crystal  symmetry  system  theory  result  experimental value
Sr3In2Ge3O12  Ia-3d  -  HSE06 hybrid DFT  theoretical smallest direct gap 4.52 eV  -
PRhZn(001) slab  Pnma  -  r2SCAN meta-GGA  E_surf 1.0 J m-2  -
CdGaMgPt(10-10) slab  P-3m1  -  r2SCAN meta-GGA  E_surf 1.1 J m-2  -
In4Ni  Cmce  -  r²SCAN+rVV10  ΔEf -0.1 eV/atom  -
CGa2Zr6  P21/c  -  r2SCAN meta-GGA  ΔEf -0.5 eV/atom  -
Ge6Se20Y7(001) slab  P2/m  -  r²SCAN+rVV10  vacuum work function 6.5 eV  -
BiIMg2  I-42d  -  r²SCAN+rVV10  ΔEf -0.5 eV/atom  -
Nd3Y4Pt3  P63mc  -  r2SCAN meta-GGA  ΔEf -0.9 eV/atom  -
Co2Cr3O12  Pbcn  -  r2SCAN meta-GGA  average volume per atom 13 Å³/atom  -
CuGeK(210) slab  P213  -  r2SCAN meta-GGA  E_surf 0.5 J m-2  -
Ti2ZnN  C2/m  -  r2SCAN meta-GGA  signed distance to the hull of all other phases (positive above) 53 meV per atom; DOS at EF 0.39 per eV per atom  -
α-Fe2O3  R-3c  -  r²SCAN, Reuss's bound at 300 K  bulk modulus in the Reuss approximation at T = 300 K from the r2SCAN meta-GGA 202.1 GPa  bulk modulus = 228 GPa (hematite, diamond-anvil XRD)
PdRuSi2Te2  P21/c  -  r²SCAN+rVV10  average volume per atom 20 Å³/atom  -
Al3C3Dy  Pnma  anion: C  r²SCAN+rVV10  hydrolysis energy (forming CH4) -3.23 eV per H₂O  -
Br4Cd3I4Sn2Te  P3m1  -  r²SCAN+rVV10  ρ_calc 5.33 g/cm³; signed distance to the hull of all other phases (positive above) 82 meV per atom; cohesive energy of the solid 2.47 eV/atom  -
Pd3Tl  P63/mmc  -  r2SCAN meta-GGA  ρ_calc 13.10 g/cm³; signed distance to the hull of all other phases (positive above) 28 meV per atom; cohesive energy of the solid 3.82 eV/atom; DOS at EF 0.46 per eV per atom  -